| Formula | Space group | System | Method | Remark | Result |
|---|---|---|---|---|---|
| Ta2Nb2C3(11-20) slab | R-3m | 7.8 Å film | r2SCAN | - | surface energy 3.44 J/m2 |
| MgNi2Si2 | - | (100)-oriented film, about 11 Å thick (on the ordered crystal's own axes), with Sc for the outermost Mg | PBEsol+DMFT | - | calculated band gap 0.00 eV |
| GaAl5P3As3 | Pm | neutral As vacancy (site 1 of 3), 24-atom cell, from the pure elements | r2SCAN | - | formation energy 4.38 eV |
| SrMg4Ge3 | P4/mmm | neutral missing Mg atom, 32-atom cell, from the pure elements | r²SCAN+SOC | doubtful: it includes the strain energy of another functional's geometry | formation energy 1.18 eV |